Calculated properties

Calculations on the band of the O-H stretch of hydrogen-bonded OH bonded to Si (the 2nd highest in wavenumber of 3 such; one mode per cell) at the reacting site after the step O-H* + SiMe3(NMe2) → O-SiMe2(NMe2)* + CH4 on amorphous SiO2 with a surface OH density of 4.1 nm⁻² (lateral cell size 1.5 nm²) with GGA-PBEsol (remark: one small patch, and a learned potential made the glass; the product may have lower forms) yield a mean bond length ⟨r⟩ of the stretching bonds of 1.011 Å.